{"compound": "RuCuAl12", "space_group": "Amm2", "system": "at 5 GPa", "method": "DFT (PBEsol)", "remark": "without LO-TO splitting", "top optical phonon [cm-1]": 453}
{"compound": "tetragonal Ga1 In2 Lu1", "space_group": "P4/mmm, #123", "system": "-0.8% strain applied along the [100] axis", "method": "WC", "density of states within about 0.2 eV of the Fermi level [states/eV per atom]": 0.402, "mean Fermi velocity [10⁵ m/s]": 7.348}
{"compound": "trigonal As1 In1 N1 V1", "space_group": "P3m1, #156", "method": "DFT (PBE)", "volume [Å³/atom]": 18.7}
{"compound": "orthorhombic Al1 N4 Sc2 Y1", "space_group": "Cmme, #67", "method": "DFT (PBEsol)", "volume [Å³/atom]": 11.5}
{"compound": "Br1 S3", "system": "two-dimensional structure", "method": "HSE06@PBE", "electron affinity [eV]": 4.92}
{"compound": "orthorhombic Co1 Mo1 Ti1", "space_group": "Ima2, #46", "system": "biaxially strained by +2.4% in the (100) plane", "method": "EAM (force field)", "energy relative to the unstrained cell [meV/atom]": 14.72, "mean in-plane stress, positive in tension [GPa]": 6.432}
{"compound": "cubic perovskite CsHgF3", "space_group": "Pm-3m, #221", "method": "DFT (PBE)", "calculated smallest direct gap [eV]": 2.745}
{"compound": "hexagonal Sn2 W1", "space_group": "P6_222, #180", "method": "DFT (r2SCAN)", "volume [Å³/atom]": 19.4}